When the gas-phase DI process e⁻ + Co(SiH₃)(CO) → 2e⁻ + Co(CO)⁺ + SiH₃ is calculated with PBE0-D3(BJ)//ωB97X-D3(BJ) (remark: not checked against measurements), the thermochemical onset at 0 K is 9.53 eV.
We ran PBE0-D3(BJ)//ωB97X-D3(BJ) on the polar dissociation of an isolated SbH₂I molecule to SbHI⁺ and H⁻ by electron impact (remark: not checked against measurements) and found that its thermochemical onset at 0 K is 10.12 eV.
When the electron-attachment-induced cleavage of vapor-phase RuH₂Cl₂ into neutral RuHCl₂ and the atomic hydrogen anion is calculated with r2SCAN-D4//ωB97X-D3(BJ) (remark: not checked against measurements), the thermochemical onset at 0 K is 1.86 eV.
We ran B2GP-PLYP-D3(BJ)//ωB97X-D3(BJ) on the gas-phase dissociative electron attachment e⁻ + MoO2F → MoO2⁻ + F (remark: not checked against measurements) and found that its thermochemical onset at 0 K is 4.00 eV.
When the gas-phase dissociative electron attachment e⁻ + HfCp2Me2 → HfCpMe2⁻ + Cp is calculated with ωB97M-V//ωB97X-D3(BJ) (remark: not checked against measurements), the thermochemical onset at 0 K is 4.28 eV.
When the gas-phase dissociative ionization e⁻ + Nb(NEt2)3 → Nb(NEt2)2 + NEt2⁺ (rearranged) + 2 e⁻ is calculated with B2GP-PLYP-D3(BJ)//ωB97X-D3(BJ) (remark: not checked against measurements), the thermochemical onset at 0 K is 8.43 eV.
We ran r2SCAN-D4//ωB97X-D3(BJ) on F-atom loss on electron ionization of gaseous RuHF₃ (products: RuHF₂⁺ + F + 2 e⁻) (remark: not checked against measurements; a ground state's spin is unsure) and found that its thermochemical onset at 0 K is 13.63 eV.
When the gas-phase dissociative electron attachment e⁻ + thd → (CH3)3CC(O)CHCO + tBu⁻ (parent molecule: the neutral radical of the 2,2,6,6-tetramethyl-3,5-heptanedionato ligand) is calculated with ωB97M-V//ωB97X-D3(BJ) (remark: not checked against measurements), the thermochemical onset at 0 K is 1.01 eV.
When the reaction Si(NSi₂H₆)(g) + e⁻ → Si⁻(g) + NSi₂H₆(g) is calculated with ωB97M-V//ωB97X-D3(BJ) (remark: not checked against measurements), the thermochemical onset at 0 K is 3.25 eV.
We ran PBE0-D3(BJ)//ωB97X-D3(BJ) on the gas-phase DI process e⁻ + Fe(CO)(NO) → 2e⁻ + Fe(NO)⁺ + CO (remark: not checked against measurements) and found that its thermochemical onset at 0 K is 8.76 eV.
When the gas-phase dissociative electron attachment e⁻ + MoCp(allyl)(CO) → MoCp(CO) + allyl⁻ is calculated with r2SCAN-D4//ωB97X-D3(BJ) (remark: not checked against measurements; a ground state's spin is unsure), the thermochemical onset at 0 K is 2.90 eV.
When dissociative ionization of gaseous LiH by electron impact to give Li + H⁺ + 2 e⁻ is calculated with B2GP-PLYP-D3(BJ)//ωB97X-D3(BJ) (remark: not checked against measurements), the thermochemical onset at 0 K is 15.84 eV.